Simulation summary

1. B2PSb in R3m, (11-20)-oriented surface, film 10.4 angstroms in thickness: r2SCAN E_vac − E_CBM 4.63 eV
2. Hf3Pt2Se10 in C2/m, two-dimensional structure, 1-layer slab: vdW-DF-C09 E_vac − E_CBM 4.68 eV
3. K2S2O5 in P21/m, (010) surface, 9.2 Å film: LDA E_vac − E_CBM 2.63 eV
4. Rb2KAs in P6_3/mmc, (11-20)-oriented surface, film 14.6 angstroms in thickness: r2SCAN E_vac − E_CBM 2.33 eV
5. RbAuCdS2 in Pcca, (001)-oriented surface, film 7.0 angstroms in thickness: PBEsol E_vac − E_CBM 2.85 eV
6. avogadrite (potassium fluoroborate), (010)-oriented surface, film 8.2 angstroms in thickness: r2SCAN E_vac − E_CBM 0.82 eV
7. RbAgS3, (001) film, about 10 Å thick (on the ordered crystal's own axes): r2SCAN E_vac − E_CBM 3.10 eV
8. GaAlNP in P3m1, (11-20) surface, 7.0 Å film: PBEsol E_vac − E_CBM 4.28 eV
9. Cs2TlVSe4 in I-42m, (100)-oriented surface, film 8.4 angstroms in thickness: PBEsol E_vac − E_CBM 3.76 eV
10. W2S3Se in P2_1/m, two-dimensional structure, 1-layer slab: r²SCAN+D3(BJ) (remark: doubtful) E_vac − E_CBM 4.03 eV
11. Ba2SrSn2Sb4 in C2/m, (010)-oriented surface, film 5.3 angstroms in thickness: PBEsol E_vac − E_CBM 3.11 eV
12. CaYAuGe in F-43m, (110)-oriented surface, film 5.0 angstroms in thickness: HSE06 E_vac − E_CBM 2.73 eV
13. ScCuSe2 in P3m1, (11-20) surface, 3.9 Å film: r²SCAN+SOC E_vac − E_CBM 3.78 eV
14. Ga4AlPSb4 in R3m, (11-20)-oriented surface, film 8.5 angstroms in thickness: LDA E_vac − E_CBM 4.15 eV
15. Ag2SO3 in P21/c, (001) surface, 14.1 Å film: mTASK E_vac − E_CBM 2.13 eV
16. ScBiS2 in C2/c, (010)-oriented surface, film 5.5 angstroms in thickness: HSE06 E_vac − E_CBM 4.30 eV
17. HfSnO4 in P2/c, (010)-oriented surface, film 11.5 angstroms in thickness: r²SCAN+D3(BJ) E_vac − E_CBM 3.98 eV
18. Sr5CaO6 in C2/m, (010)-oriented surface, film 16.1 angstroms in thickness: vdW-DF3-opt2 E_vac − E_CBM 1.89 eV
19. rubidium hexabromotellurate in I4/m, (101)-oriented surface, film 18.6 angstroms in thickness: HSE06 E_vac − E_CBM 3.63 eV
20. Mo2S2SeTe in Cm, two-dimensional structure, 1-layer slab: HSEsol (remark: doubtful) E_vac − E_CBM 4.20 eV
21. In7GaSe5S3 in Pm, two-dimensional structure, 2 layers thick: BEEF-vdW (remark: doubtful) E_vac − E_CBM 4.68 eV
22. AgBSe2 in P-1, two-dimensional structure, 2 layers thick: r²SCAN+D3(BJ) E_vac − E_CBM 4.12 eV
23. ZnMoN2 in P6_3mc, (11-20)-oriented surface, film 7.2 angstroms in thickness: r2SCAN E_vac − E_CBM 3.84 eV
24. Ga4AlAsSb4 in Cm, (010)-oriented surface, film 4.3 angstroms in thickness: HISS E_vac − E_CBM 3.64 eV